DFT results

According to phonons alone in PBEsol, at 300 K, trigonal MgTi2CdC (No. 156) has an electronic mean free path ℓ at T = 300 K of 10.5 nm.
At the r2SCAN meta-GGA level, orthorhombic Au5Cd (No. 65) shows a net magnetic moment μ of 0.00 Bohr magnetons per atom.